Crystal & Symmetry & System & Method & Remark & Result & experiment \\
\hline
A15 V3Si & Pm-3n & +1.6% uniaxial strain along [111] & DFT (PBEsol) & - & calculated bandgap 0.00 eV & unstrained V3Si (Pm-3n): band gap 0 eV (a metal, no gap) \\
monoclinic CuBi$_{2}$MnO$_{6}$ & C2/m & - & BEEF-vdW & not the ground state & highest spin moment of any atom 2.797 Bohr magnetons & - \\
monoclinic HfNbVN$_{3}$ & Cm & - & DFT (PBEsol) & without LO-TO splitting & highest-frequency Γ mode without LO–TO splitting 662 cm⁻¹ & - \\
trigonal GeBiSe$_{3}$ & P-31m & - & PET-OMat-S+D3(BJ) (machine-learned potential) & - & mean atomic volume 27.2 Å³ per atom & - \\